DFT results

The point defect Bi_Se in cadmoselite (cadmium(II) selenide) was studied in DD-RSH-CAM, where its distance from the Bi atom to its nearest neighbour, Cd (charge 0) equals 2.80 Å, its displacement of the Bi atom from the lattice site (charge 0) equals 0.07 Å, its distance from the Bi atom to its nearest neighbour, Cd (charge -1) equals 2.75 Å and its displacement of the Bi atom from the lattice site (charge -1) equals 0.02 Å.